DFT results

formula	system	method	remark	result
dissociation of adsorbed cyclo[C(CH2CH3)CH2CH2CH2CH2CH2] into cyclo[C(CH2CH3)CH2CH2CH2CH2CH]* and H* on Ru(0001)	-	harmonic transition-state theory on optB88-vdW//rev-vdW-DF2	the same calculation in rev-vdW-DF2 missed its lab check on barriers	log10 of the forward rate constant in s⁻¹ (200 °C) 7.5; log10 of the forward rate constant in s⁻¹ (300 °C) 8.5; log10 of the forward rate constant in s⁻¹ (400 °C) 9.2; log10 of the backward rate constant in s⁻¹ (300 °C, per site at unit coverages) 3.2
the reaction IrHCl2* → IrCl2* + H* on Ir(111)	-	harmonic transition-state theory on RPBE//rev-vdW-DF2	-	log10 of the forward rate constant in s⁻¹ (200 °C) 9.4; log10 of the forward rate constant in s⁻¹ (300 °C) 10.1; log10 of the forward rate constant in s⁻¹ (400 °C) 10.6
the reaction Mo((CH3)3CN)2Cl2* + Zn(C2H5)2* → Mo((CH3)3CN)2Cl* + Zn(C2H5)2Cl* on Mo(110)	-	harmonic transition-state theory on RPBE//rev-vdW-DF2	close to its periodic image, so may depend on the cell's size; the barrier may be far too high, as the path may not begin at the reactant's lowest pose; only an estimate, as no saddle converged; a reactant or product has no intact minimum	log10 of the forward rate constant in s⁻¹ (200 °C, per site at unit coverages) -10.6; log10 of the forward rate constant in s⁻¹ (300 °C, per site at unit coverages) -6.8; log10 of the forward rate constant in s⁻¹ (400 °C, per site at unit coverages) -4.2
H elimination from adsorbed cyclo[C(CHC)CHCHCHCH] to adsorbed cyclo[C(CHC)CCHCHCH] plus adsorbed H on the Al-terminated RuAl(100) surface	-	harmonic transition-state theory on r²SCAN+rVV10//rev-vdW-DF2	the same calculation in rev-vdW-DF2 missed its lab check on barriers; the program warned about an electronic state	log10 of the forward rate constant in s⁻¹ (200 °C) -2.7; log10 of the forward rate constant in s⁻¹ (300 °C) -0.1; log10 of the forward rate constant in s⁻¹ (400 °C) 1.8; log10 of the backward rate constant in s⁻¹ (300 °C, per site at unit coverages) 4.5
the reaction Cu(acac)* + H* → Cu* + Hacac* on Cu(111)	Hacac: acetylacetone (enol), acac: acetylacetonate	harmonic transition-state theory on RPBE//rev-vdW-DF2	the saddle is only one stage's, and another may be higher; DFT didn't follow the whole path	log10 of the forward rate constant in s⁻¹ (200 °C, per site at unit coverages) 0.8; log10 of the forward rate constant in s⁻¹ (300 °C, per site at unit coverages) 3.1; log10 of the forward rate constant in s⁻¹ (400 °C, per site at unit coverages) 4.6; log10 of the backward rate constant in s⁻¹ (300 °C, per site at unit coverages) 7.6
breakup of surface-bound CCHCHCHC into adsorbed CHCHCHC and a C adatom on the (111) face of rhodium already carrying 4.0 nitrogen atoms per square nanometer	supercell area of 1.01 nm²	harmonic transition-state theory on RPBE//rev-vdW-DF2	-	log10 of the forward rate constant in s⁻¹ (200 °C) -8.1; log10 of the forward rate constant in s⁻¹ (300 °C) -4.5; log10 of the forward rate constant in s⁻¹ (400 °C) -1.9
surface reaction SiBr2I(ads) → SiBrI(ads) + Br(ads) on C49-TiSi2(021) with Si termination (lattice parameters a < c < b)	-	harmonic transition-state theory on RPBE//rev-vdW-DF2	the surface itself rearranges; a bond is so stretched that an adsorbate may be little more than its pieces; the barrier may be far too high, as the path may not begin at the reactant's lowest pose	log10 of the forward rate constant in s⁻¹ (200 °C) 8.6; log10 of the forward rate constant in s⁻¹ (300 °C) 9.4; log10 of the forward rate constant in s⁻¹ (400 °C) 9.9
loss of one I atom from adsorbed Ti(NH2)I to the N/Ti-terminated TiN(100) surface, leaving Ti(NH2)* and I*	-	harmonic transition-state theory on optB88-vdW//rev-vdW-DF2	the same calculation in rev-vdW-DF2 missed its lab check on barriers	log10 of the forward rate constant in s⁻¹ (200 °C) -1.5; log10 of the forward rate constant in s⁻¹ (300 °C) 1.2; log10 of the forward rate constant in s⁻¹ (400 °C) 3.1; log10 of the backward rate constant in s⁻¹ (300 °C, per site at unit coverages) 13.1
SiCl2SiCl3(ads) → SiCl3(ads) + SiCl2(ads) on mixed-terminated (Ni/Si) NiSi(111)	-	harmonic transition-state theory on RPBE//rev-vdW-DF2	an earlier saddle may be higher	log10 of the forward rate constant in s⁻¹ (200 °C) 2.7; log10 of the forward rate constant in s⁻¹ (300 °C) 4.3; log10 of the forward rate constant in s⁻¹ (400 °C) 5.5; log10 of the backward rate constant in s⁻¹ (300 °C, per site at unit coverages) -2.4
the reaction MoO(NH3)Cl2* → MoO(NH3)Cl* + Cl* on Mo/N-terminated β-Mo2N(001)	-	harmonic transition-state theory on r²SCAN+rVV10//rev-vdW-DF2	the same calculation in rev-vdW-DF2 missed its lab check on barriers	log10 of the forward rate constant in s⁻¹ (200 °C) 12.6; log10 of the forward rate constant in s⁻¹ (300 °C) 12.6; log10 of the forward rate constant in s⁻¹ (400 °C) 12.7; log10 of the backward rate constant in s⁻¹ (300 °C, per site at unit coverages) 9.3
the reaction SiH2SiH2* → 2 SiH2* on Si-terminated CoSi2(111)	-	harmonic transition-state theory on rev-vdW-DF2	this method missed its lab check on barriers; a bond is so stretched that an adsorbate may be little more than its pieces; no saddle was found on the path	log10 of the forward rate constant in s⁻¹ (200 °C) 13.0; log10 of the forward rate constant in s⁻¹ (300 °C) 13.1; log10 of the forward rate constant in s⁻¹ (400 °C) 13.1